First-principles data

With ωB97X-D3(BJ), we obtain for gaseous AlCl(OtBu)⁺ (singlet, rearranged, cation of: (tert-butoxo)chloroaluminium) an energy of zero-point vibrations of 3.483 eV.
With ωB97X-D3(BJ), we obtain for gaseous GaFCl2⁺ (doublet, cation of: dichlorofluorogallium) an energy of zero-point vibrations of 0.124 eV.